Computed values

formula, symmetry, system, method, remark, result, experiment
CaPdInGe, R3m, -, PET-MAD-S 1.6 (machine-learned potential), -, lowest zone-center optical phonon frequency (negative if imaginary) 74.65 cm⁻¹, -
Mg3NbIr4, P4/mmm, -, PBEsol+DMFT, -, largest lasting magnetic moment of any d shell in the paramagnetic regime 0.046 μB; maximum equal-time d-shell moment 1.672 μB; mass enhancement m*/m 1.015, -
SiO2, Cc, under biaxial strain of -0.75% in the (001) plane, SCAN+rVV10, -, average electron effective mass 0.56 m₀, "SiO2 (amorphous): electron mass = 0.5 m_e (film, tunnelling effective mass, thermally grown thin oxide, Fowler-Nordheim tunnelling)"
Ba6Se4S, C2/m, under biaxial strain of +1% in the (100) plane, PBEsol, -, strain energy 1.036 meV atom⁻¹; mean in-plane stress (negative in compression) 0.510 GPa, -
Co2Ga3, P-3m1, -, OFR2, -, DOS near E_F (about ±0.2 eV) 0.819 states/eV per atom, -
SrSi2-type BaSi2, -, under biaxial strain of -1.2% in the (001) plane, LAK, -, theoretical bandgap 0.31 eV, "unstrained BaSi2 (orthorhombic BaSi2 type, Pnma): band gap = 1.3 eV (300 K, indirect)"
SnZrO3, P4mm, under uniaxial strain of -1% in the [110] direction, r2SCAN, doubtful, average distance from each atom to its closest neighbor 2.094 Å, -
Sc5CoGa4, P4/mmm, under biaxial strain of -1% in the (001) plane, SCAN, -, total magnetic moment per atom 0.06 Bohr magnetons per atom, -